Calculated properties

1. ideal flat Al-terminated NiAl(111) surface in the CsCl-type phase, free of adsorbates, slab supercell with a 128 Å² surface area per side: PBEsol + Boltzmann transport (remark: the same calculation in r2SCAN missed its lab check on pure metals) drift-momentum loss fraction 1 − p on electron scattering (specular = 0) 0.765, (ρ − ρ_bulk)·d per surface of a thick film 11.97 μΩ cm nm, 1 - p, unrelaxed (0 for a specular surface) 0.768, (ρ − ρ_bulk)·d per surface of a thick film in the fully diffuse limit 15.65 μΩ cm nm
2. O/NiSi(010), MnP-type substrate, one adsorbed O atom per cell, slab supercell with a 114 Å² surface area per side: r2SCAN + Boltzmann transport (remark: this method missed its lab check on pure metals) drift-momentum loss fraction 1 − p on electron scattering (specular = 0) 0.716, surface-scattering contribution to the resistivity–thickness product per surface, thick-film limit, averaged over current directions 15.52 μΩ cm nm, surface-scattering contribution to the resistivity–thickness product per surface, thick-film limit, current along [100] 11.88 μΩ cm nm, surface-scattering contribution to the resistivity–thickness product per surface, thick-film limit, current along [001] 19.15 μΩ cm nm, cross section for diffuse scattering per defect 36.8 Å², defect-induced increase in the resistivity-thickness product, scaled to a defect density of 1 nm⁻² 7.97 μΩ cm nm
3. CsCl-type RuAl(110) with random on-lattice roughness from 0.75 ML of self-adatoms, mean of 2 realizations, slab cross-section 101 Å²: PBEsol + Boltzmann transport (remark: the same calculation in r2SCAN missed its lab check on pure metals) drift-momentum loss fraction 1 − p on electron scattering (specular = 0) 0.806, surface-scattering contribution to the resistivity–thickness product per surface, thick-film limit, averaged over current directions 8.76 μΩ cm nm, surface-scattering contribution to the resistivity–thickness product per surface, thick-film limit, current along [001] 5.13 μΩ cm nm, surface-scattering contribution to the resistivity–thickness product per surface, thick-film limit, current along [1-10] 12.40 μΩ cm nm
4. TiN/Rh(100) interface with fcc Rh and a thin melt-quenched TiN layer, layer atom density 43 per nm², sample mean (N = 2), simulation cell area 116 Å²: PBEsol + Boltzmann transport (remark: the same calculation in r2SCAN missed its lab check; a learned potential made the layer; so thin a layer can crystallize, which makes the result depend on the cell) drift-momentum loss fraction 1 − p on electron scattering (specular = 0) 0.749, (ρ − ρ_bulk)·d per surface of a thick film 5.02 μΩ cm nm
5. hcp Ru(10-10) under a thin melt-quenched Ta layer, overlayer: 26 atoms/nm², samples averaged: 2, as-cut top interlayer distance: 0.78 Å, surface cell: 92 Å²: PBEsol + Boltzmann transport (remark: the same calculation in r2SCAN missed its lab check; a learned potential made the layer; so thin a layer can crystallize, which makes the result depend on the cell; the samples are probably one ordered structure) drift-momentum loss fraction 1 − p on electron scattering (specular = 0) 0.471, surface-scattering contribution to the resistivity–thickness product per surface, thick-film limit, averaged over current directions 3.19 μΩ cm nm, surface-scattering contribution to the resistivity–thickness product per surface, thick-film limit, current along [1-210] 3.85 μΩ cm nm, surface-scattering contribution to the resistivity–thickness product per surface, thick-film limit, current along [0001] 2.53 μΩ cm nm
6. Si-terminated C54 TiSi2(010) with a flat, clean surface, cut with its top layer 0.62 Å above the next (Si) layer, primitive surface cell, with a the shortest axis and c the longest: LAK + Boltzmann transport (remark: the same calculation in r2SCAN missed its lab check on pure metals) drift-momentum loss fraction 1 − p on electron scattering (specular = 0) 0.182, surface-scattering contribution to the resistivity–thickness product per surface, thick-film limit, averaged over current directions 3.53 μΩ cm nm, surface-scattering contribution to the resistivity–thickness product per surface, thick-film limit, current along [100] 1.55 μΩ cm nm, surface-scattering contribution to the resistivity–thickness product per surface, thick-film limit, current along [001] 5.52 μΩ cm nm, 1 - p, unrelaxed (0 for a specular surface) 0.140, (ρ − ρ_bulk)·d per surface of a thick film in the fully diffuse limit 19.37 μΩ cm nm
7. F/Ir(100) (fcc Ir) at 7.6 F atoms/nm² after random deposition and annealing, mean of 2 realizations, slab cross-section 118 Å²: r2SCAN + Boltzmann transport (remark: this method missed its lab check) drift-momentum loss fraction 1 − p on electron scattering (specular = 0) 0.809, (ρ − ρ_bulk)·d per surface of a thick film 6.00 μΩ cm nm
8. D022 Al3Hf(112) with 16.4 O atoms per nm², deposited at random and annealed, mean of 2 realizations, slab cross-section 116 Å²: r2SCAN + Boltzmann transport (remark: this method missed its lab check on pure metals) drift-momentum loss fraction 1 − p on electron scattering (specular = 0) 0.869, surface-scattering contribution to the resistivity–thickness product per surface, thick-film limit, averaged over current directions 23.04 μΩ cm nm, surface-scattering contribution to the resistivity–thickness product per surface, thick-film limit, current along [11-1] 26.79 μΩ cm nm, surface-scattering contribution to the resistivity–thickness product per surface, thick-film limit, current along [1-10] 19.27 μΩ cm nm
9. bcc W(100) roughened by a compact island of about half a monolayer of its own atoms, slab supercell with a 161 Å² surface area per side: PBEsol+SOC + Boltzmann transport (remark: the same calculation in r2SCAN missed its lab check; the bare face reconstructs in this cell) drift-momentum loss fraction 1 − p on electron scattering (specular = 0) 0.754, (ρ − ρ_bulk)·d per surface of a thick film 15.24 μΩ cm nm
10. hcp Ru(10-11) roughened by 0.5 monolayer of its own atoms on random lattice sites, mean of 2 samples, cut with its top layer 0.34 Å above the next, 105 Å² surface cell: LAK + Boltzmann transport (remark: the same calculation in r2SCAN missed its lab check) drift-momentum loss fraction 1 − p on electron scattering (specular = 0) 0.883, surface-scattering contribution to the resistivity–thickness product per surface, thick-film limit, averaged over current directions 7.94 μΩ cm nm, surface-scattering contribution to the resistivity–thickness product per surface, thick-film limit, current along [1-210] 7.95 μΩ cm nm, surface-scattering contribution to the resistivity–thickness product per surface, thick-film limit, current along [10-1-2] 7.93 μΩ cm nm
11. Co-terminated fluorite CoSi2(210) with a flat, clean surface, (1×1) slab: PBEsol + Boltzmann transport (remark: the same calculation in r2SCAN missed its lab check on pure metals) drift-momentum loss fraction 1 − p on electron scattering (specular = 0) 0.770, surface-scattering contribution to the resistivity–thickness product per surface, thick-film limit, averaged over current directions 13.08 μΩ cm nm, surface-scattering contribution to the resistivity–thickness product per surface, thick-film limit, current along [001] 12.55 μΩ cm nm, surface-scattering contribution to the resistivity–thickness product per surface, thick-film limit, current along [1-20] 13.60 μΩ cm nm, 1 - p, unrelaxed (0 for a specular surface) 0.729, (ρ − ρ_bulk)·d per surface of a thick film in the fully diffuse limit 16.98 μΩ cm nm
12. clean, flat bcc Mo(111) surface, (1×1) slab: r2SCAN + Boltzmann transport (remark: this method missed its lab check) drift-momentum loss fraction 1 − p on electron scattering (specular = 0) 0.938, (ρ − ρ_bulk)·d per surface of a thick film 10.83 μΩ cm nm, 1 - p, unrelaxed (0 for a specular surface) 0.901, (ρ − ρ_bulk)·d per surface of a thick film in the fully diffuse limit 11.55 μΩ cm nm
13. Pd/Si-terminated Fe2P-type Pd2Si(0001) with one adsorbed Cl atom per cell, cut with its top layer 1.75 Å above the next (Pd/Si) layer, termination variant 1, 145 Å² surface cell: r2SCAN + Boltzmann transport (remark: this method missed its lab check on pure metals) drift-momentum loss fraction 1 − p on electron scattering (specular = 0) 0.303, (ρ − ρ_bulk)·d per surface of a thick film 15.13 μΩ cm nm, cross section for diffuse scattering per defect 35.2 Å², defect-induced increase in the resistivity-thickness product, scaled to a defect density of 1 nm⁻² 17.53 μΩ cm nm
14. Al-terminated θ-CuAl2(100) under a thin melt-quenched TiN layer, layer areal density 43 atoms nm⁻², mean over 2 realizations, cleaved with the outermost plane 1.09 Å above the underlying (Al) plane, surface cell of 115 Å²: PBEsol + Boltzmann transport (remark: the same calculation in r2SCAN missed its lab check on pure metals; a learned potential made the layer; the bare face reconstructs in this cell; so thin a layer can crystallize, which makes the result depend on the cell) drift-momentum loss fraction 1 − p on electron scattering (specular = 0) 0.863, surface-scattering contribution to the resistivity–thickness product per surface, thick-film limit, averaged over current directions 12.21 μΩ cm nm, surface-scattering contribution to the resistivity–thickness product per surface, thick-film limit, current along [001] 10.62 μΩ cm nm, surface-scattering contribution to the resistivity–thickness product per surface, thick-film limit, current along [010] 13.79 μΩ cm nm
15. fcc Cu(110) with 0.25 ML of Cu adatoms on random lattice sites, mean of 2 realizations, slab cross-section 108 Å²: r2SCAN + Boltzmann transport (remark: this method missed its lab check) drift-momentum loss fraction 1 − p on electron scattering (specular = 0) 0.282, surface-scattering contribution to the resistivity–thickness product per surface, thick-film limit, averaged over current directions 3.71 μΩ cm nm, surface-scattering contribution to the resistivity–thickness product per surface, thick-film limit, current along [1-10] 3.13 μΩ cm nm, surface-scattering contribution to the resistivity–thickness product per surface, thick-film limit, current along [001] 4.29 μΩ cm nm
16. Cl/Rh(100) (fcc Rh) at 4.3 Cl atoms/nm² after random deposition and annealing, mean of 2 realizations, slab cross-section 116 Å²: LAK + Boltzmann transport (remark: the same calculation in r2SCAN missed its lab check) drift-momentum loss fraction 1 − p on electron scattering (specular = 0) 0.892, (ρ − ρ_bulk)·d per surface of a thick film 5.89 μΩ cm nm